Relaxed structures from a DFT study of interstitial Be at the Ga core of the 30° Shockley partial in GaAs (F-43m)

They can include metastable forms and reference structures, such as a clean host or a free molecule. Learned potentials proposed many of the starting structures, and made any amorphous part.

The defect in the dipole's cell (As288BeGa288), relaxed in r2SCAN:
577
Lattice="21.4436 -19.6645 0.9696 20.3312 19.6645 -0.8532 0 0 16.0337" pbc="T T T"
As 12.492 9.404 -0.362
Ga 28.727 10.224 -0.279
As 17.198 6.138 -0.184
Ga 19.518 6.948 -0.15
Ga 26.465 6.936 -0.196
As 19.487 9.402 -0.166
As 26.43 9.388 -0.205
Ga 14.823 10.224 -0.238
Ga 21.805 10.212 -0.158
As 14.843 12.688 -0.219
As 21.923 2.855 -0.067
Ga 17.265 3.687 -0.116
Ga 24.229 3.672 -0.087
As 24.158 6.124 -0.147
As 21.801 12.667 -0.124
Ga 17.176 13.502 -0.136
Ga 24.111 13.481 -0.149
As 24.132 15.935 -0.074
As 17.23 15.958 -0.039
Ga 19.563 16.787 -0.02
As 12.971 -0.452 0.148
Ga 15.218 0.418 0.058
Ga 22.042 0.403 0.051
Ga 12.987 -2.912 0.293
Ga 26.861 -2.866 0.253
As 31.555 -3.718 0.405
Ga 10.729 -6.299 0.476
Ga 31.571 -6.163 0.5
As 10.757 -3.89 0.482
As 33.476 -0.537 0.466
As 8.393 -7.006 0.601
Ga 6.095 -2.898 0.723
Ga 33.888 -2.915 0.688
As 6.134 -0.424 0.862
Ga 3.893 0.443 0.971
As 41.191 -0.415 1.115
Ga 38.893 0.416 1.228
As 4.217 2.885 1.211
Ga 6.578 3.686 1.273
As 6.635 6.142 1.374
Ga 34.525 3.791 1.588
As 34.539 6.227 1.551
Ga 8.981 6.926 1.561
Ga 11.329 10.25 1.619
As 11.429 2.812 1.687
As 32.258 2.944 1.707
As 13.691 6.132 1.722
Ga 29.922 6.987 1.681
As 29.897 9.43 1.699
As 9.581 -0.616 1.77
Ga 13.746 3.677 1.8
As 27.633 6.129 1.796
Ga 16.018 6.952 1.803
As 16 9.409 1.776
As 22.962 9.393 1.842
Ga 18.324 10.224 1.834
Ga 25.272 10.204 1.807
As 25.261 12.656 1.836
As 18.439 2.862 1.912
As 25.395 2.854 1.919
Ga 20.752 3.676 1.923
Ga 27.696 3.671 1.864
As 20.684 6.128 1.862
Ga 22.997 6.94 1.856
As 18.333 12.68 1.868
Ga 20.654 13.495 1.889
As 30.193 -0.374 2.037
Ga 25.535 0.4 2.028
As 20.7 15.95 1.973
Ga 23.016 16.778 1.959
As 16.284 -0.41 2.117
As 23.232 -0.416 2.057
Ga 11.766 0.399 2.081
Ga 18.584 0.414 2.072
As 18.726 -16.774 2.241
Ga 21.034 -15.951 2.191
As 21.046 -3.678 2.195
Ga 16.412 -2.862 2.221
Ga 23.358 -2.867 2.197
As 21.107 -13.494 2.263
Ga 23.424 -12.682 2.269
Ga 16.509 -12.643 2.325
As 16.508 -10.197 2.343
As 23.447 -10.225 2.296
Ga 18.816 -9.39 2.298
Ga 25.77 -9.416 2.338
As 25.762 -6.959 2.312
As 18.792 -6.939 2.279
Ga 21.103 -6.13 2.262
As 14.118 -3.697 2.312
As 28.052 -3.682 2.293
Ga 30.365 -2.806 2.333
Ga 14.157 -6.15 2.358
Ga 28.087 -6.14 2.382
Ga 9.554 -3.004 2.412
As 30.448 -10.264 2.486
Ga 11.878 -9.432 2.475
As 11.862 -6.99 2.501
As 32.786 -6.942 2.534
Ga 32.503 0.601 2.47
Ga 7.232 -6.197 2.617
Ga 35.108 -6.07 2.713
As 7.248 -3.752 2.672
As 35.137 -3.588 2.755
Ga 7.488 0.417 2.751
Ga 37.505 -2.798 2.916
As 2.824 -0.422 2.98
Ga 0.539 0.423 3.043
As 37.596 -0.348 3.138
Ga 35.196 0.523 3.115
As 7.796 2.828 3.265
As 35.665 2.961 3.552
Ga 10.171 3.587 3.612
As 10.165 6.072 3.597
Ga 33.383 7.008 3.574
As 12.496 9.405 3.647
Ga 31.111 3.817 3.687
As 31.065 6.242 3.683
Ga 12.495 6.932 3.7
Ga 28.739 10.228 3.718
As 14.932 2.858 3.848
As 17.194 6.13 3.823
Ga 26.471 6.948 3.802
As 19.49 9.401 3.84
As 26.436 9.4 3.799
Ga 14.82 10.249 3.754
Ga 21.808 10.216 3.85
As 14.829 12.721 3.76
As 21.925 2.858 3.937
As 28.857 2.857 3.855
Ga 17.259 3.676 3.896
Ga 24.228 3.673 3.913
As 24.165 6.127 3.857
Ga 19.516 6.945 3.858
As 21.813 12.672 3.881
Ga 17.163 13.523 3.862
Ga 24.127 13.49 3.857
As 24.176 15.949 3.93
As 17.209 15.982 3.939
Ga 22.068 0.407 4.048
Ga 28.948 0.376 3.992
Ga 19.544 16.793 3.983
As 19.773 -0.412 4.068
As 26.654 -0.42 4.07
Ga 15.064 0.415 4.092
As 22.183 -16.779 4.183
Ga 24.509 -15.951 4.192
As 17.58 -3.681 4.223
As 24.531 -3.687 4.225
Ga 19.882 -2.863 4.19
As 12.738 -0.43 4.203
Ga 17.602 -15.894 4.266
As 24.584 -13.495 4.275
As 17.663 -13.449 4.314
Ga 26.915 -12.685 4.337
Ga 19.966 -12.65 4.276
As 19.976 -10.199 4.301
Ga 22.289 -9.395 4.297
As 15.329 -6.952 4.348
As 22.268 -6.943 4.277
Ga 17.633 -6.132 4.286
Ga 24.587 -6.139 4.299
Ga 12.941 -2.878 4.305
Ga 26.847 -2.866 4.256
As 13.049 -10.223 4.448
As 26.95 -10.223 4.355
Ga 15.351 -9.399 4.361
As 29.298 -6.935 4.409
As 31.66 -3.578 4.396
Ga 29.284 -9.408 4.461
Ga 10.67 -6.133 4.492
Ga 31.626 -6.06 4.496
As 10.636 -3.654 4.505
As 8.384 -6.988 4.605
Ga 6.164 -2.9 4.724
Ga 34.039 -2.796 4.83
As 6.409 -0.436 4.821
Ga 4.08 0.418 4.944
Ga 32.301 0.618 4.975
As 41.119 -0.41 5.121
Ga 38.811 0.424 5.148
As 4.247 2.875 5.209
As 34.442 -0.422 5.319
Ga 6.595 3.677 5.266
As 6.647 6.139 5.37
Ga 34.523 3.826 5.519
As 34.53 6.251 5.577
Ga 8.987 6.929 5.56
Ga 11.328 10.256 5.621
As 11.388 2.788 5.718
As 32.253 2.983 5.65
As 13.681 6.115 5.733
Ga 29.909 7.014 5.699
As 29.892 9.45 5.714
Ga 13.728 3.652 5.818
Ga 27.678 3.688 5.83
As 27.624 6.143 5.803
Ga 16.01 6.947 5.805
As 15.994 9.409 5.769
As 22.962 9.39 5.85
Ga 18.321 10.224 5.835
Ga 25.272 10.199 5.815
As 25.256 12.649 5.85
As 18.447 2.862 5.918
As 25.384 2.859 5.925
Ga 20.758 3.676 5.931
As 20.687 6.128 5.869
Ga 23 6.938 5.86
As 18.332 12.683 5.859
Ga 20.655 13.497 5.89
Ga 23.024 16.785 5.95
As 30.241 -0.352 5.984
Ga 18.605 0.414 6.048
As 20.706 15.954 5.963
As 16.311 -0.414 6.066
As 23.202 -0.417 6.081
Ga 25.492 0.406 6.05
As 18.725 -16.777 6.234
Ga 21.034 -15.95 6.2
As 21.042 -3.678 6.211
Ga 16.414 -2.865 6.215
Ga 23.353 -2.868 6.209
As 21.106 -13.492 6.269
Ga 23.423 -12.673 6.279
Ga 16.51 -12.641 6.333
As 23.452 -10.216 6.304
Ga 18.816 -9.388 6.311
Ga 25.777 -9.406 6.347
As 18.79 -6.938 6.296
As 25.774 -6.947 6.317
Ga 21.101 -6.13 6.275
As 14.121 -3.699 6.291
As 28.073 -3.663 6.289
Ga 30.397 -2.787 6.313
Ga 11.628 0.388 6.277
As 16.507 -10.194 6.361
Ga 11.876 -9.428 6.45
As 11.864 -6.988 6.444
Ga 14.162 -6.151 6.353
Ga 28.102 -6.124 6.384
As 30.451 -10.26 6.49
As 32.791 -6.934 6.537
Ga 7.227 -6.21 6.635
Ga 9.521 -3.003 6.63
As 7.223 -3.77 6.717
Ga 35.132 -6.143 6.752
As 35.182 -3.688 6.831
Ga 37.526 -2.857 6.942
As 2.854 -0.413 6.917
Ga 0.558 0.424 6.987
Ga 7.346 0.436 6.951
As 37.725 -0.402 7.2
As 9.515 -0.61 7.259
Ga 35.442 0.457 7.329
As 7.757 2.854 7.293
As 35.61 2.917 7.495
Ga 10.148 3.604 7.634
Ga 31.084 3.772 7.643
As 10.155 6.081 7.607
Ga 33.369 7.037 7.588
As 12.496 9.403 7.65
As 31.068 6.216 7.679
Ga 12.49 6.931 7.707
Ga 28.725 10.229 7.732
As 28.823 2.894 7.845
As 17.199 6.138 7.825
Ga 26.464 6.941 7.815
As 19.488 9.403 7.844
As 26.429 9.392 7.811
Ga 14.831 10.212 7.769
As 14.858 12.67 7.783
Ga 28.977 0.446 7.914
As 14.954 2.855 7.854
Ga 17.267 3.688 7.898
Ga 24.229 3.673 7.926
As 24.159 6.125 7.87
Ga 19.52 6.949 7.863
Ga 21.806 10.213 7.857
As 21.801 12.668 7.888
Ga 17.186 13.495 7.873
Ga 24.112 13.48 7.866
As 24.131 15.934 7.94
As 26.691 -0.41 8.048
As 21.923 2.857 7.952
As 17.248 15.952 7.955
Ga 19.58 16.783 7.994
As 19.741 -0.406 8.091
Ga 15.219 0.418 8.075
Ga 22.047 0.406 8.076
As 22.194 -16.78 8.183
Ga 24.521 -15.955 8.191
As 17.565 -3.674 8.235
As 24.542 -3.682 8.231
Ga 19.87 -2.858 8.201
As 12.972 -0.451 8.165
Ga 17.587 -15.948 8.254
As 17.644 -13.489 8.32
As 24.588 -13.499 8.275
Ga 19.954 -12.673 8.282
Ga 26.921 -12.696 8.339
As 19.971 -10.217 8.308
Ga 22.286 -9.403 8.305
As 22.272 -6.948 8.284
Ga 17.622 -6.126 8.297
Ga 24.592 -6.137 8.304
Ga 12.988 -2.911 8.31
Ga 26.862 -2.86 8.252
As 26.951 -10.232 8.361
Ga 15.34 -9.392 8.372
As 15.314 -6.942 8.361
As 29.292 -6.942 8.416
As 31.638 -3.6 8.399
As 13.026 -10.185 8.464
Ga 29.283 -9.416 8.467
Ga 10.729 -6.297 8.495
Ga 31.622 -6.083 8.504
As 10.757 -3.889 8.5
As 8.392 -7.002 8.616
Ga 6.095 -2.9 8.739
Ga 33.994 -2.835 8.82
As 6.133 -0.426 8.878
Ga 3.892 0.443 8.986
As 41.218 -0.419 9.127
As 34.178 -0.386 9.247
Ga 38.929 0.417 9.186
As 4.219 2.884 9.229
Ga 6.579 3.685 9.29
As 6.635 6.142 9.39
Ga 34.51 3.772 9.524
As 34.531 6.212 9.563
Ga 8.981 6.924 9.576
Ga 11.328 10.239 9.628
As 11.429 2.81 9.703
As 32.192 3.059 9.661
As 13.692 6.128 9.736
Ga 29.909 7.015 9.693
As 29.892 9.451 9.719
As 9.579 -0.616 9.786
Ga 13.746 3.674 9.816
As 27.628 6.143 9.816
Ga 16.022 6.942 9.816
As 16.005 9.394 9.786
Ga 18.327 10.216 9.848
Ga 25.272 10.204 9.825
As 18.44 2.865 9.93
As 25.396 2.859 9.939
Ga 20.754 3.678 9.943
Ga 27.688 3.688 9.867
As 20.684 6.131 9.879
Ga 22.997 6.941 9.873
As 22.962 9.394 9.86
As 18.338 12.672 9.88
As 25.261 12.656 9.854
Ga 20.658 13.49 9.906
As 30.05 -0.426 9.958
As 20.705 15.945 9.991
Ga 23.021 16.775 9.976
As 16.285 -0.407 10.136
As 23.245 -0.413 10.085
Ga 11.765 0.398 10.097
Ga 18.585 0.417 10.092
Ga 25.552 0.407 10.058
Ga 32.174 0.684 10.129
As 18.732 -16.783 10.237
Ga 21.043 -15.954 10.202
As 21.047 -3.677 10.212
Ga 16.412 -2.859 10.24
Ga 23.36 -2.865 10.214
As 21.106 -13.498 10.276
Ga 16.506 -12.656 10.337
Ga 23.426 -12.683 10.285
As 23.449 -10.225 10.311
Ga 18.814 -9.396 10.314
As 25.766 -6.957 10.325
As 18.791 -6.943 10.297
Ga 21.103 -6.131 10.279
As 14.118 -3.693 10.331
As 28.052 -3.683 10.3
Ga 30.379 -2.849 10.333
As 16.505 -10.207 10.361
Ga 25.773 -9.415 10.353
Ga 14.157 -6.146 10.378
Ga 28.093 -6.142 10.393
Ga 9.552 -3.004 10.43
As 30.447 -10.266 10.5
Ga 11.876 -9.422 10.501
As 11.861 -6.981 10.524
As 32.792 -6.951 10.542
Ga 7.232 -6.199 10.636
Ga 35.135 -6.171 10.743
As 7.247 -3.754 10.69
As 35.195 -3.712 10.795
Ga 7.486 0.414 10.767
Ga 37.544 -2.888 10.939
As 2.827 -0.424 10.999
Ga 0.543 0.422 11.062
As 37.751 -0.431 11.173
Ga 35.465 0.395 11.195
As 7.794 2.825 11.282
As 35.612 2.87 11.493
Ga 10.169 3.583 11.629
As 10.163 6.066 11.612
Ga 33.395 6.998 11.595
Ga 31.097 3.883 11.702
As 31.06 6.289 11.7
Ga 12.493 6.922 11.714
As 12.494 9.392 11.66
Ga 28.738 10.227 11.747
As 17.192 6.13 11.842
Ga 26.471 6.949 11.828
As 26.434 9.401 11.821
Ga 14.829 10.202 11.775
As 14.849 12.658 11.788
As 14.931 2.858 11.865
As 28.863 2.889 11.872
Ga 17.258 3.677 11.914
Ga 24.232 3.675 11.937
As 24.165 6.128 11.878
Ga 19.515 6.945 11.876
As 19.489 9.4 11.859
Ga 21.807 10.214 11.868
As 21.813 12.671 11.901
Ga 17.175 13.486 11.887
Ga 24.127 13.489 11.877
Ga 28.994 0.425 11.985
As 21.928 2.859 11.958
As 17.225 15.942 11.978
As 24.176 15.948 11.95
Ga 19.554 16.777 12.008
As 19.777 -0.41 12.088
As 26.703 -0.413 12.11
Ga 15.062 0.415 12.109
Ga 22.074 0.408 12.072
As 22.181 -16.781 12.201
Ga 24.51 -15.954 12.209
As 17.581 -3.682 12.24
As 24.536 -3.685 12.24
Ga 19.883 -2.862 12.207
As 12.735 -0.429 12.22
Ga 17.586 -15.961 12.259
As 17.638 -13.5 12.326
As 24.581 -13.499 12.292
Ga 19.95 -12.68 12.289
As 19.965 -10.221 12.316
Ga 22.281 -9.407 12.311
As 22.266 -6.951 12.292
Ga 17.634 -6.133 12.303
Ga 24.587 -6.142 12.313
Ga 12.94 -2.877 12.322
Ga 26.856 -2.868 12.272
Ga 26.912 -12.691 12.353
As 26.945 -10.23 12.371
Ga 15.354 -9.401 12.378
As 15.33 -6.953 12.365
As 29.29 -6.949 12.423
As 31.644 -3.621 12.41
As 13.055 -10.23 12.467
Ga 29.28 -9.422 12.477
Ga 10.668 -6.129 12.513
Ga 31.624 -6.106 12.512
As 10.634 -3.651 12.523
As 8.383 -6.988 12.628
Ga 32.323 0.813 12.562
Ga 6.165 -2.901 12.743
Ga 34.032 -2.92 12.799
As 6.408 -0.437 12.84
Ga 4.079 0.415 12.964
As 41.132 -0.422 13.148
Ga 38.842 0.421 13.23
As 4.244 2.871 13.228
As 34.377 -0.48 13.266
Ga 6.592 3.672 13.283
As 6.642 6.132 13.386
Ga 34.541 3.746 13.548
As 34.543 6.191 13.581
Ga 8.983 6.919 13.576
Ga 11.323 10.234 13.635
As 11.387 2.788 13.735
As 32.238 2.999 13.66
Ga 29.914 7 13.745
As 29.895 9.44 13.741
Ga 13.726 3.652 13.835
As 13.679 6.114 13.752
As 27.628 6.135 13.827
Ga 16.01 6.941 13.83
As 15.994 9.4 13.802
Ga 25.27 10.199 13.836
As 18.445 2.863 13.936
As 25.392 2.856 13.949
Ga 20.757 3.677 13.949
Ga 27.689 3.678 13.877
As 20.685 6.128 13.887
Ga 22.998 6.938 13.88
As 22.961 9.39 13.869
Ga 18.322 10.216 13.859
As 25.256 12.649 13.869
As 18.335 12.673 13.892
Ga 20.656 13.493 13.912
As 30.299 -0.402 14.045
As 20.706 15.949 13.992
Ga 23.023 16.784 13.971
As 16.308 -0.415 14.082
As 23.22 -0.418 14.1
Ga 18.601 0.414 14.064
Ga 25.517 0.404 14.088
Ga 21.027 -15.956 14.216
As 21.045 -3.681 14.226
Ga 16.413 -2.866 14.231
Ga 23.357 -2.869 14.227
As 18.707 -16.783 14.256
As 21.096 -13.499 14.287
Ga 23.416 -12.68 14.295
As 23.443 -10.224 14.32
Ga 18.813 -9.399 14.327
As 25.763 -6.958 14.333
As 18.789 -6.946 14.31
Ga 21.101 -6.134 14.291
As 14.12 -3.701 14.307
As 28.05 -3.684 14.308
Ga 11.627 0.388 14.295
Ga 16.511 -12.661 14.35
As 16.505 -10.21 14.374
Ga 25.769 -9.417 14.363
Ga 14.161 -6.153 14.369
Ga 28.091 -6.148 14.401
Ga 30.391 -2.89 14.364
As 30.444 -10.274 14.507
Ga 11.878 -9.434 14.468
As 11.864 -6.993 14.459
As 32.778 -6.963 14.56
Ga 9.52 -3.002 14.649
Be 32.473 -0.43 14.591
Ga 7.226 -6.211 14.657
As 7.223 -3.771 14.737
Ga 35.129 -6.196 14.753
As 35.177 -3.752 14.815
As 2.85 -0.413 14.938
Ga 37.518 -2.892 14.967
Ga 0.553 0.422 15.023
Ga 7.347 0.436 14.968
As 37.713 -0.434 15.239
As 9.515 -0.61 15.277
As 7.757 2.854 15.31
Ga 35.441 0.422 15.408
As 35.602 2.888 15.562
As 10.154 6.081 15.625
Ga 33.379 7.004 15.6
Ga 10.148 3.604 15.652
As 31.087 6.159 15.706
Ga 12.489 6.932 15.726
Ga 31.112 3.696 15.754
As 14.952 2.856 15.872
As 28.838 2.853 15.879
As 19.737 -0.409 16.102
As 26.727 -0.418 16.076
Ga 29.044 0.403 16.056
As 22.182 -16.783 16.203
Ga 24.512 -15.961 16.207
As 17.564 -3.677 16.249
As 24.541 -3.686 16.249
Ga 19.87 -2.86 16.215
Ga 17.577 -15.96 16.292
As 17.639 -13.498 16.342
As 24.578 -13.507 16.292
Ga 19.948 -12.679 16.304
As 19.968 -10.221 16.326
Ga 22.283 -9.407 16.323
As 22.27 -6.951 16.301
Ga 17.621 -6.13 16.312
Ga 24.589 -6.141 16.325
Ga 26.911 -12.711 16.355
As 26.933 -10.251 16.378
Ga 15.339 -9.401 16.385
As 29.251 -6.989 16.436
As 15.313 -6.949 16.374
As 13.029 -10.21 16.47
Ga 29.262 -9.449 16.486
